crystal	case	functional	remark	result
the aqueous cleavage of the In-O bond of In(OH)2(H2O)-OSn(OH)3 (a cluster model of an oxide of In, Ga, Zn or Sn, such as IGZO or ITO) by F⁻	3 further explicit waters, etchant at 1 mol/L, a path on which the metal first binds the new group	ωB97M-V/C-PCM//B3LYP-D4	this method missed its lab check; the change with temperature is unreliable; the metal has fewer neighbors than in many solids, so may react far more easily than its film; the metal may hold too few waters; ωB97M-V's barriers on metals are below measured ones; forms with a further bridge, which can be much lower, were left out	per-bond log10 TST rate (rate in s⁻¹) for 1 M etchant at T = 80 °C 7.7
aqueous oxidation of the Si-H bond of SiH-H on an edge of a ten-atom cage cut from silicon and capped with H, as on a (100) face (a cluster model of silicon) by H2O2	extra explicit H2O: 3, etchant: 1 mol/L, reaction type: multistep oxidation	PBE0-D3(BJ)/SMD//B3LYP-D4	this method missed its lab check; the change with temperature is unreliable	per-bond log10 TST rate (rate in s⁻¹) for 1 M etchant at T = 80 °C -6.9
wet-chemical oxidation of the Si-C bond in a SiOCH low-k dielectric (Si(OSiH3)3-CH3 cluster) by aqueous H2SO5	multi-step oxidation pathway, 3 extra explicit waters, 1 mol L⁻¹ pre-associated etchant	PBE0-D3(BJ)/SMD//B3LYP-D4	this method missed its lab check; the change with temperature is unreliable	base-10 logarithm of the per-bond Eyring rate in s⁻¹ at 80 °C and a pre-associated etchant concentration of 1 mol L⁻¹ -11.8; base-10 logarithm of the per-bond Eyring rate in s⁻¹ at 130 °C and a pre-associated etchant concentration of 1 mol L⁻¹ -10.1
the aqueous cleavage of the Zr-O bond of Zr(OH)2F-OZr(OH)3 (a cluster model of ZrO2) by H2O2 (keeping its O-O bond)	3 further explicit waters, etchant at 1 mol/L, a path on which the metal first binds the new group	PBE0-D3(BJ)/SMD//B3LYP-D4	this method missed its lab check; the change with temperature is unreliable; a lower path may exist; the metal has fewer neighbors than in many solids, so may react far more easily than its film; the metal may hold too few waters; ωB97M-V's barriers on metals are below measured ones; forms with a further bridge, which can be much lower, were left out	per-bond log10 TST rate (rate in s⁻¹) for 1 M etchant at T = 80 °C 0.6
the aqueous cleavage of the Si-Cl bond of Si(OSiH3)(OH)2-Cl (a cluster model of SiO2 with leftover Cl) by OH⁻	3 further explicit waters, etchant at 1 mol/L, direct path with no adduct	DLPNO-CCSD(T)/CBS//B3LYP-D4 plus ωB97M-V/SMD solvation	this method missed its lab check; the change with temperature is unreliable	per-bond log10 TST rate (rate in s⁻¹) for 1 M etchant at T = 80 °C 5.0
cleavage of the Si–C bond in Si(OH)3-CH2SiH3 (model cluster for SiC or SiCO) by aqueous F⁻	no further explicit waters, etchant at 1 mol/L, associative path	LC-ωPBE-D3(BJ)/SMD//B3LYP-D4	this method missed its lab check; the change with temperature is unreliable; B3LYP-D4 and ωB97M-V disagree, so the saddle may be misplaced; with so few waters the separated reactants lie too high, so the etchant seems too reactive	per-bond log10 TST rate (rate in s⁻¹) for 1 M etchant at T = 80 °C -2.6
the aqueous cleavage of the Hf-O bond of Hf(OH)3-OHf(OH)3 (a cluster model of HfO2) by H2SO4	3 further explicit waters, etchant at 1 mol/L, its parts already together, a path on which the metal first binds the new group	LC-ωPBE-D3(BJ)/SMD//B3LYP-D4	this method missed its lab check; the change with temperature is unreliable; the metal has fewer neighbors than in many solids, so may react far more easily than its film; the metal may hold too few waters; ωB97M-V's barriers on metals are below measured ones; forms with a further bridge, which can be much lower, were left out	base-10 logarithm of the per-bond Eyring rate in s⁻¹ at 80 °C and a pre-associated etchant concentration of 1 mol L⁻¹ 4.2; base-10 logarithm of the per-bond Eyring rate in s⁻¹ at 160 °C and a pre-associated etchant concentration of 1 mol L⁻¹ 5.9
the aqueous cleavage of the Si-O bond of Si(OH)3-OSi(OH)3 (a cluster model of SiO2) by HF2⁻	3 further explicit waters, etchant at 1 mol/L, associative path	PBE0-D3(BJ)/SMD//B3LYP-D4	this method missed its lab check; the change with temperature is unreliable	per-bond log10 TST rate (rate in s⁻¹) for 1 M etchant at T = 80 °C 5.1